Ca1 O6 Ta1 V1 [No. 8] / DFT (PBEsol) (remark: doubtful) / CBM effective mass: 2.72 mₑ
N4 Sc2 Sn1 Zn1 [No. 82] / MACE-MPA-0+D3(BJ) (machine-learned potential) / incompressibility: 128 GPa